DFT results

When an isolated [110] nanowire with a diameter of 1.94 nm, made of nickel monoaluminide (NiAl) [Pm-3m, No. 221] (102-atom Al51Ni51 repeat unit) is calculated with RPBE on rescaled r²SCAN geometries, the Fermi-level DOS per atom is 0.524 states/(eV atom).